DFT results

With r²SCAN+rVV10 with HSE06 band edges, we obtain for a BN (0001) [P63/mmc]/GeTe (100) [Fm-3m] junction a valence band offset ΔEv (positive if lower in GeTe) of -2.46 eV and a conduction band offset ΔEc (positive if lower in GeTe) of 2.78 eV. With r²SCAN+rVV10 with HSE06 band edges, we obtain for a CaF2 (110) [Fm-3m]/Ge2ON2 (110) [Cmc21] junction, fit 2 a valence band offset ΔEv (positive if lower in Ge2ON2) of -3.47 eV and a conduction band offset ΔEc (positive if lower in Ge2ON2) of 1.56 eV. With r²SCAN+rVV10, we obtain for PbF2 (111) [Fm-3m] with a Pt (111) [Fm-3m] overlayer, fit 2 (remark: this method failed a lab check: work of separation) a W_sep of 0.871 J/m2. Calculations on V3CAs in Cmcm, No. 63 with r²SCAN yield a magnetization M of 0.00 μB per atom. With r²SCAN+rVV10 with HSE06 band edges, we obtain for a NbS2 contact to 1L SnO (remark: this method failed a lab check: a barrier's change between two contacts, against spectra) a Schottky barrier Φn of 3.21 eV and a Schottky barrier Φp of 0.780 eV. With r²SCAN, we obtain for the a-SiO2/a-HfO2 heterostructure with a ternary oxide interlayer of 50 cation% Al and 50 cation% W (remark: a learned potential made the glass) a threshold voltage shift of 0.095 V, an extra thickness of 3.17 Å and a (E − E_crystalline oxide) per cation of 0.238 eV. Calculations on a FePt/a-HfO2 gate stack with r²SCAN with HSE06 band edges (remark: a learned potential made the glass; doubtful) yield a Schottky barrier Φp of 3.13 eV. Calculations on CaSnO3/AgNbO3, pseudomorphic on La0.5Y0.5ScO3(001) with a dielectric-dependent hybrid with spin–orbit coupling (remark: this method failed a lab check: barrier for electrons) yield a conduction band offset ΔEc (positive if lower in CaSnO3) of -1.07 eV. Calculations on Pn-3m SiC2N4(110) on F-43m AlAs(110) with r²SCAN+rVV10 with HSE06 band edges yield a valence band offset ΔEv (positive if lower in AlAs) of -1.70 eV and a conduction band offset ΔEc (positive if lower in AlAs) of 1.88 eV. Calculations on BAs (111)A [F-43m] with a W (110) [Im-3m] overlayer, fit 4 with r²SCAN+rVV10 yield a d_min (film–substrate) of 2.17 Å and an interfacial dipole shift of 1.25 eV. Calculations on BiGaO3/LaGaO3, pseudomorphic on LSAT(001) with a dielectric-dependent hybrid with spin–orbit coupling (remark: this method failed a lab check: barrier for electrons) yield a conduction band offset ΔEc (positive if lower in BiGaO3) of 1.42 eV. Calculations on bilayer SrBi2O4 with r²SCAN+rVV10 yield a work of separation W_sep of 0.353 J/m2, an interlayer shear force constant per unit area of 18.7 GPa/nm and a gap between the layers' outermost nuclei of 2.88 Å. With r²SCAN+rVV10, we obtain for ZnGeAs2 (101) [I-42d] with a CaSnO3 (01-12) [R-3] overlayer a W_sep of 0.731 J/m2, a d_min (film–substrate) of 1.97 Å and an interfacial dipole shift of -0.999 eV. With r²SCAN, we obtain for LaY2BiTa2O12 in P2/c, No. 13 a r2SCAN-calculated ε_inf of 4.56. With r²SCAN, we obtain for La2Zr2Cu2O in I4/mmm, No. 139 an elastic shear modulus of 35 GPa and an elastic modulus of 93 GPa. Calculations on a film of Ti (0001) on La2O3 (0001) (A-type sesquioxide structure) with r²SCAN+rVV10 with HSE06 band edges yield a Schottky barrier Φn of 0.939 eV.